First-principles data

| compound | symmetry | method | modulus of rigidity [GPa] | elastic modulus (E) [GPa] |
|---|---|---|---|---|
| Al2B3Mn3 | Cmcm | r²SCAN | 125 | 286 |
| Bi2Mg9Te6 | I2_13 | r²SCAN+rVV10 | 15 | 38 |
| Gd2SiO5 | P21/c | r²SCAN | 58 | 152 |
| C6PbSi2Ti9 | P-3m1 | r²SCAN | 113.1 | 280 |
| BaBiIn2Sb | Pm | r²SCAN+rVV10 | 21 | 53 |
| BaSbTe3 | P2_1/c | r²SCAN | 13 | 34 |
| ZrCoRh2 | Cmcm | r²SCAN | 51 | 141 |
| BaC2 | R-3m | r²SCAN | 24 | 62 |
| ScZn2 | P63/mmc | r²SCAN | 60 | 147 |
| BeNiTi2 | Pmmn | r²SCAN | 35.5 | 98 |
| GaMoO5Zn2 | P3m1 | r²SCAN+U | 53 | 146 |
| Al3C3Mn4Nb2 | Cmcm | r²SCAN | 123 | 287 |
| LaMg2O6Ta | P2_1 | r²SCAN | 66 | 173 |
| InMn6Sb | P-6m2 | r²SCAN | 40 | 100 |
| Cd3Fe9O16 | Pm | r²SCAN+U | 52 | 141 |
| BiFeO4 | I4_1md | r²SCAN+U | 75 | 197 |
| BMn2N | P6_3/mmc | r²SCAN | 130 | 314 |
| Ag2InZn | P4/mmm | r²SCAN+rVV10 | 23 | 64 |
| ScFeRu2 | Fm-3m | r²SCAN | 88 | 228 |
| orthorhombic Mn2B | Fddd | r²SCAN | 181 | 428 |
| SrNi2O4 | P-1 | r²SCAN+U | 43 | 115 |
| B2BeC2 | Pmmn | r²SCAN | 164 | 386 |
| Pd6S6Se2V | R3 | r²SCAN | 25 | 67 |
| Mo4N8NbZr3 | Pm | r²SCAN | 168.7 | 427 |
| TiRuO4 | Pmn21 | r²SCAN+U | 110 | 288 |
| Fe8PdRh3 | Immm | r²SCAN | 86 | 226 |
| HfO12W4 | P-1 | r²SCAN+U | 67 | 174 |
| CuFeGa4O8 | P-1 | r²SCAN+U | 75 | 198 |
| O5Ti3 | P2_1/c | r²SCAN+U | 79 | 208 |
| AsBi2 | C2/m | r²SCAN+rVV10 | 18 | 46 |
| Ba6Tc5O18 | R-3m | PBEsol | 70 | 181 |
| AgBiF6Tl | Cmmm | r²SCAN | 22 | 60 |